Q: What does DFT (PBEsol) give for interstitial beryllium diffusion in monoclinic HfO<sub>2</sub> (P2<sub>1</sub>/c) (path: the lowest for long-range travel along one line, charge +2) (remark: a rival form or path lies close; not checked against measurements)?
A: The migration volume (positive if pressure raises the barrier) is 2.8 Å³, the slope of the migration barrier with tensile biaxial strain in the (001) plane is 6 meV/% and the slope of the migration barrier with tensile strain under uniaxial stress along [100] is -22 meV/%.